| Compound | System | Method | Remark | Infrared band strength per cell for out-of-plane polarisation [km/mol] |
|---|---|---|---|---|
| α-cristobalite SiO₂(101) surface with 4.9 single silanol groups per nm² | band of the O-H stretch of OH bonded to Hf (the higher in wavenumber of 2 such; one mode per cell) at the reacting site after the step Hf-O-H* + Ti(OMe)4 → Hf-O-Ti(OMe)3* + MeOH (earlier: HfCl4 binds at O-H and loses Cl as HCl, then H2O replaces the grafted group's Cl with OH, releasing HCl (three times)), 1.6 nm² supercell | r2SCAN+rVV10 | not checked against measurements; the product may have lower forms | 6.5 |